Calculated properties

1. hexagonal Na3Bi (P63/mmc), metal: Na: r2SCAN+rVV10 reductive stability limit versus sodium metal 0.00 V, specific capacity for the first step of reduction by sodium 0 mAh/g, oxidative stability limit versus sodium 0.60 V, Na capacity of the first oxidation step 193 mAh/g